We ran r2SCAN+rVV10 on the band of the Si-O stretch of OH bonded to Si (mixed with the motion of the slab's own bonds; bend of OH bonded to Si; the 2nd highest in wavenumber of 3 such; 2 modes per cell) at the reacting site after the step O-H* + Si(nPr)(OMe)3 → O-Si(OMe)3* + C3H8 on α-cristobalite SiO2(101) surface with 4.9 single silanol groups per nm² (in-plane cell area of 1.6 nm²) (remark: the product may have lower forms) and found that its mean bond distance of the stretching bonds is 1.621 Å, its Cartesian IFC between the bonded atoms in the bond direction is 27.4 eV/Å² and its proportion of the band due to the named motion is 66 %.